DFT results

Formula & Space group & Functional & Transport spin polarization (negative if minority spins dominate) [%] & ωp,min over all directions [eV] & Highest Drude plasma frequency along any direction [eV] & Resistivity scaling figure of merit ρ0 × λ [10⁻¹⁶ Ω m²] & ρλ figure of merit along the optimum axis [10⁻¹⁶ Ω m²] & Resistivity × electron MFP, worst axis [10⁻¹⁶ Ω m²] \\
\hline
Al3CuHfLu & R3m, rhombohedral & r2SCAN & -17 & 4.14 & 4.38 & 13.2 & 12.1 & 13.8 \\
NiRuAl2 & Fm-3m & r2SCAN & 0.00 & 4.94 & 4.94 & 13.4 & 13.4 & 13.4 \\
Co2BeAl & Fm-3m & r2SCAN & 0.00 & 5.87 & 5.87 & 9.1 & 9.1 & 9.1 \\
Al9Rh3Sc2 & C2/c, monoclinic & r2SCAN & 0.00 & 2.28 & 3.72 & 21.8 & 17.4 & 36.5 \\